| Crystal | Symmetry | System | Functional | Mean electronic dielectric constant ε_∞ | Direction-averaged n(0) | Birefringence (n_e − n_o) |
|---|---|---|---|---|---|---|
| CsK2BiF6 | No. 146 | at 1.5 GPa | r²SCAN+D3(BJ) | 2.235 | 1.495 | -0.024 |